{"compound": "palladium copper arsenide (Pd4Cu3As)", "space_group": "No. 139", "system": "neutral As vacancy, 32-site supercell, all Δμ = 0 relative to the elemental phases", "method": "r2SCAN+D3(BJ)-ATM", "formation energy [eV]": 1.40}
{"compound": "Hf2TiRh2NiAl3", "space_group": "No. 38", "system": "neutral antisite Al on the Rh sublattice, 27-site supercell, all Δμ = 0 relative to the elemental phases", "method": "SevenNet-l3i5 (machine-learned potential)", "formation energy [eV]": 1.17}
{"compound": "calcium scandium palladium arsenide (Ca2ScPd3As4)", "space_group": "No. 115", "system": "neutral Pd vacancy (8-fold site), 40-site supercell, all Δμ = 0 relative to the elemental phases", "method": "HSE06", "remark": "doubtful: it includes the strain energy of another functional's geometry", "formation energy [eV]": 1.78}
{"compound": "CoNi14Cu", "space_group": "Amm2", "system": "neutral Cu-on-Ni antisite (site 6 of 7), 48-atom cell, from the pure elements", "method": "r2SCAN", "formation energy [eV]": 0.24}
{"compound": "Sr-Rh-Sn compound Sr2Rh3Sn", "space_group": "No. 166", "system": "neutral Rh vacancy, 24-site supercell, all Δμ = 0 relative to the elemental phases", "method": "PBEsol", "formation energy [eV]": 1.06}
{"compound": "Mg-Au-Sn compound Mg4Au2Sn", "space_group": "No. 166", "system": "neutral Sn vacancy, 28-site supercell, all Δμ = 0 relative to the elemental phases", "method": "AM05", "remark": "doubtful: it includes the strain energy of another functional's geometry", "formation energy [eV]": 0.43}
{"compound": "TaWMo2Se8", "space_group": "Cm", "system": "neutral Mo interstitial, 24-atom cell, from the pure elements", "method": "r2SCAN+rVV10", "remark": "doubtful: the cells may differ in a second way, such as a distortion that only some of them made, so their differences needn't come from the stated change", "formation energy [eV]": 1.53}
{"compound": "MnCoP6", "space_group": "C2/m", "system": "neutral Co-on-Mn antisite, 32-atom cell, from the pure elements", "method": "PBEsol", "formation energy [eV]": -1.13}
{"compound": "SrAgIn2", "space_group": "Cmcm", "system": "neutral In-on-Ag antisite, 32-atom cell, from the pure elements", "method": "r2SCAN+SOC", "remark": "doubtful: it includes the strain energy of another functional's geometry", "formation energy [eV]": -0.06}
{"compound": "Hg2Zn2S3Se", "space_group": "No. 8", "system": "neutral interstitial S, 32-site supercell, all Δμ = 0 relative to the elemental phases", "method": "r2SCAN+SOC", "remark": "doubtful: it includes the strain energy of another functional's geometry", "formation energy [eV]": 1.56}
{"compound": "G-phase Ti6Ni7Al16", "system": "neutral antisite Ni on the Al sublattice (12-fold site), 29-site supercell, all Δμ = 0 relative to the elemental phases", "method": "PBEsol", "formation energy [eV]": 0.29}
{"compound": "scandium indium gallium nitride (Sc3In3Ga2N8)", "space_group": "No. 8", "system": "neutral Ga vacancy (5-fold site), 48-site supercell, all Δμ = 0 relative to the elemental phases", "method": "r2SCAN", "formation energy [eV]": 4.45}
{"compound": "calcium copper tungsten oxide (CaCuW2O8)", "space_group": "No. 2", "system": "neutral O vacancy (site 3 of 4), 36-site supercell, all Δμ = 0 relative to the elemental phases", "method": "r2SCAN", "formation energy [eV]": 3.84}
{"compound": "tantalum silicide (TaSi2)", "space_group": "No. 153", "system": "neutral interstitial C atom, supercell size: 27 atoms, chemical potential limit: Ta-rich", "method": "MACE-MPA-0 (machine-learned potential)", "formation energy [eV]": 3.44}
{"compound": "strontium magnesium rhodium oxide (Sr2MgRhO6)", "space_group": "No. 87", "system": "neutral O vacancy (4-fold site), 30-site supercell, all Δμ = 0 relative to the elemental phases", "method": "HSE06", "remark": "not the ground state; doubtful: it includes the strain energy of another functional's geometry", "formation energy [eV]": 0.69}
{"compound": "CaPt2O4", "space_group": "P42/mmc", "system": "neutral Pt-on-Ca antisite, 28-atom cell, from the pure elements", "method": "r2SCAN", "formation energy [eV]": 7.56}